Simulation summary

r2SCAN run on TiIr4Al3 (I4/mmm) finished: C_abs/V of a small sphere in water (400–700 nm) = 11 μm²/μm³, C_abs/V of a small sphere in water (700–1350 nm) = 4.5 μm²/μm³
r2SCAN run on Pt7AlSn2 (I4/mmm, no. 139) finished: C_abs/V of a small sphere in water (400–700 nm) = 14 μm²/μm³, C_abs/V of a small sphere in water (700–1350 nm) = 5.5 μm²/μm³
r2SCAN run on LaPt9In2 (R-3m, no. 166) finished: C_abs/V of a small sphere in water (400–700 nm) = 13 μm²/μm³, C_abs/V of a small sphere in water (700–1350 nm) = 3.1 μm²/μm³
r2SCAN run on YNi8In3 (R3m, no. 160) finished: C_abs/V of a small sphere in water (400–700 nm) = 20 μm²/μm³, C_abs/V of a small sphere in water (700–1350 nm) = 4.0 μm²/μm³
r2SCAN run on Ti2Ga3Al (Cmmm, no. 65) finished: C_abs/V of a small sphere in water (400–700 nm) = 12 μm²/μm³, C_abs/V of a small sphere in water (700–1350 nm) = 5.3 μm²/μm³
r2SCAN run on Pd8Ga2Sn (C2/m, no. 12) finished: C_abs/V of a small sphere in water (400–700 nm) = 21 μm²/μm³, C_abs/V of a small sphere in water (700–1350 nm) = 5.3 μm²/μm³
r2SCAN run on Ti2CAs (P63/mmc) finished: C_abs/V of a small sphere in water (400–700 nm) = 13 μm²/μm³, C_abs/V of a small sphere in water (700–1350 nm) = 6.0 μm²/μm³
r2SCAN run on Y2ScZn3 (P4/mmm, no. 123) finished: C_abs/V of a small sphere in water (400–700 nm) = 16 μm²/μm³, C_abs/V of a small sphere in water (700–1350 nm) = 6.7 μm²/μm³
r²SCAN+rVV10 run on CoVSe4 (Cm) finished: C_abs/V of a small sphere in water (400–700 nm) = 11 μm²/μm³, C_abs/V of a small sphere in water (700–1350 nm) = 3.7 μm²/μm³
r2SCAN run on ZrTi3As4 (P3m1, no. 156) finished: C_abs/V of a small sphere in water (400–700 nm) = 15 μm²/μm³, C_abs/V of a small sphere in water (700–1350 nm) = 5.6 μm²/μm³
r2SCAN run on YZn3Ga (I4mm, no. 107) finished: C_abs/V of a small sphere in water (400–700 nm) = 16 μm²/μm³, C_abs/V of a small sphere in water (700–1350 nm) = 6.6 μm²/μm³
r2SCAN run on Cu5P (Cmmm) finished: C_abs/V of a small sphere in water (400–700 nm) = 21 μm²/μm³, C_abs/V of a small sphere in water (700–1350 nm) = 5.0 μm²/μm³
r2SCAN run on Pt6Zn8Al (R-3, no. 148) finished: C_abs/V of a small sphere in water (400–700 nm) = 23 μm²/μm³, C_abs/V of a small sphere in water (700–1350 nm) = 3.1 μm²/μm³
r2SCAN run on Sc5Ni2Al4 (Pbam, no. 55) finished: C_abs/V of a small sphere in water (400–700 nm) = 16 μm²/μm³, C_abs/V of a small sphere in water (700–1350 nm) = 5.5 μm²/μm³
r2SCAN run on YScRu (I4mm, no. 107) finished: C_abs/V of a small sphere in water (400–700 nm) = 16 μm²/μm³, C_abs/V of a small sphere in water (700–1350 nm) = 5.2 μm²/μm³
r2SCAN run on Sr3Pt4Zn7 (C2/m) finished: C_abs/V of a small sphere in water (400–700 nm) = 23 μm²/μm³, C_abs/V of a small sphere in water (700–1350 nm) = 4.2 μm²/μm³